First-principles data

formula, symmetry, system, method, median group velocity vg of the heat carriers in the most thermally resistive direction [km/s], median relaxation time τ of the heat carriers in the most thermally resistive direction [ps]
LaAsP4, P21/m, at 600 kelvin, r2SCAN, 1.5, 8.7